DFT results

FePd2Pt intermetallic [Fmmm, orthorhombic], ferromagnetic (100) sheets with alternating magnetization / DFT (PBE) / calculated density 13.05 g/cm³ / average distance from each atom to its closest neighbor 2.710 angstrom